Simulation summary

Task: estimate the r2SCAN on HSE06 geometries result for a vacancy on the oxygen sublattice next to a barium dopant on a hafnium site in monoclinic hafnium oxide (charge +1, spin 1/2, on the O site with 3 Hf at a mean 2.08 Å, about C1 symmetry, nucleus: O with 3 Hf at 2.05 to 2.18 Å and 1 O at 2.31 Å, 2.31 Å from the atom with the most spin) (remark: this charge is never the stable one).
Answer: C_Q(¹⁷O) -3.39 MHz and spin density integrated over the atom's Voronoi cell 0.244 electrons